Calculated properties

CoSe2 in Fd-3m by DFT-PBEsol → DOS near EF (about ±0.4 eV) 0.713 states/eV per atom
HfNbIn in I4mm, neutral Hf_In, 27 atoms/cell by mTASK → DOS near EF (about ±0.4 eV) 0.764 states/eV per atom
Ir3RhIn4 in I4/mmm by r2SCAN+SOC → DOS near EF (about ±0.4 eV) 0.444 states/eV per atom
WPt4Cu3 in C2/m, neutral Cu_Pt, 32 atoms/cell by rev-vdW-DF2 → DOS near EF (about ±0.4 eV) 0.552 states/eV per atom
rhombohedral MoB2, Hf_Mo, substitution level 1/8 by DFT (r2SCAN) → DOS near EF (about ±0.4 eV) 0.258 states/eV per atom
MnAsS4, neutral As-on-S antisite (next to 1 As and 2 Mn) in a sheet, 36-atom cell by DFT-PBEsol → DOS near EF (about ±0.4 eV) 0.255 states/eV per atom, spin polarization near the Fermi level -37.14 %, total spin magnetic moment of the cell 12.97 Bohr magnetons, max. atomic spin moment ms 2.413 Bohr magnetons
LaAu2ZnAl2 in C2/m, Ga_Au, substitution level 1/8 by hybrid DFT (HSE06) → DOS near EF (about ±0.4 eV) 0.339 states/eV per atom
Ca2Pt7CuP3 in I-4m2, neutral Cu_i, 26 atoms/cell by DFT (r2SCAN) → DOS near EF (about ±0.4 eV) 0.389 states/eV per atom
NbSnPt2S8 in C2/m by optB88-vdW → DOS near EF (about ±0.4 eV) 0.236 states/eV per atom
Pd2P in P31m by EV93 → DOS near EF (about ±0.4 eV) 0.516 states/eV per atom
ScTi2VO6 in R3 by r2SCAN+rVV10 → DOS near EF (about ±0.4 eV) 0.332 states/eV per atom, spin polarization near the Fermi level -63.45 %, max. atomic spin moment ms 2.060 Bohr magnetons
RhPd4 in R-3m by BEEF-vdW → DOS near EF (about ±0.4 eV) 1.718 states/eV per atom
Pt in I4/mmm, Au_Pt, substitution level 1/32 by r2SCAN+SOC → DOS near EF (about ±0.4 eV) 1.029 states/eV per atom
CoPdZn6 in P4/mmm, neutral Vac_Co, 32 atoms/cell by DFT-PBEsol → DOS near EF (about ±0.4 eV) 0.433 states/eV per atom
HfZrRuRh in F-43m by r2SCAN+SOC → DOS near EF (about ±0.4 eV) 0.737 states/eV per atom
L12 TaCo3 in Pm-3m, W_Ta, substitution level 1/8 by SG4 → DOS near EF (about ±0.4 eV) 1.026 states/eV per atom
Mn4ZnGaC2 in P-6m2 by rev-vdW-DF2 → DOS near EF (about ±0.4 eV) 0.638 states/eV per atom, spin polarization near the Fermi level -20.83 %
Y2MnPt3Si4 in P-4m2 by hybrid DFT (HSE06) → DOS near EF (about ±0.4 eV) 0.346 states/eV per atom
TaNb2Mo2Si10 in Fmmm, neutral Nb_Mo, 45 atoms/cell by DFT (r2SCAN) → DOS near EF (about ±0.4 eV) 0.262 states/eV per atom
HfFeIr2Co2Ga2 in P-4m2 by DFT-PBEsol → DOS near EF (about ±0.4 eV) 0.540 states/eV per atom, spin polarization near the Fermi level -39.04 %, max. atomic spin moment ms 2.683 Bohr magnetons
MoWPt6Cu4 in I4/mmm by rev-vdW-DF2 → DOS near EF (about ±0.4 eV) 0.645 states/eV per atom
La3ZnN in R-3c, F_N, substitution level 1/6 by DFT (r2SCAN) → DOS near EF (about ±0.4 eV) 0.644 states/eV per atom
β-MoGe2, Pb_Ge, substitution level 1/18 by DFT (LDA) (remark: doubtful: the average over energy may be far from the value at the Fermi level itself, and can even change the other way) → DOS near EF (about ±0.4 eV) 0.283 states/eV per atom
La4Cu3S4O4 in Fmm2, neutral O vacancy (site 2 of 2), 30-atom cell by r2SCAN+rVV10 → DOS near EF (about ±0.4 eV) 0.005 states/eV per atom
LaRh6Sn4 in P-6m2, Ir_Rh (12-fold site), substitution level 1/18 by optB88-vdW → DOS near EF (about ±0.4 eV) 0.500 states/eV per atom
Ca3Cu2Mn2Sb4 in P-3m1, neutral Vac_Sb (3-fold site), 33 atoms/cell by hybrid DFT (HSE06) → DOS near EF (about ±0.4 eV) 0.206 states/eV per atom, spin polarization near the Fermi level -0.63 %, total spin magnetic moment of the cell 0.127 Bohr magnetons, max. atomic spin moment ms 4.381 Bohr magnetons
MgLaPt4Al2 in R-3m, neutral La_Mg, 32 atoms/cell by DFT (r2SCAN) → DOS near EF (about ±0.4 eV) 0.387 states/eV per atom
CrMn2Al in P4/mmm, neutral Mn_Cr, 32 atoms/cell by DFT (r2SCAN) (remark: doubtful) → DOS near EF (about ±0.4 eV) 0.641 states/eV per atom, spin polarization near the Fermi level -26.06 %, total spin magnetic moment of the cell 36.14 Bohr magnetons, max. atomic spin moment ms 3.718 Bohr magnetons
La2Rh3CuGa4 in P-4m2, Pt substituting for Rh (4-fold site), 8.33% Pt by HISS → DOS near EF (about ±0.4 eV) 0.537 states/eV per atom
Ta3InB2 in P63/mmc by r2SCAN+rVV10 → DOS near EF (about ±0.4 eV) 0.277 states/eV per atom
MgPt9Al2 in P4/mmm, Cd_Al, substitution level 1/8 by DFT-PBEsol → DOS near EF (about ±0.4 eV) 0.653 states/eV per atom
ZrNi5As in P4/mmm, Ga_As, substitution level 1/4 by MS0 → DOS near EF (about ±0.4 eV) 0.387 states/eV per atom